Calculated properties

GGA-PBE predicts that Ni2AsI (P-6m2) has an E$_{form}$ of 0.0 eV/atom.
r²SCAN+D3(BJ) gives a neutral C antisite on the Si site (CSi) in Ge$_2$SiC (P$\bar{4}$m2) (32-atom cell, from the pure elements) (remark: doubtful: it includes the strain energy of another functional's geometry) a formation energy of 0.5 eV.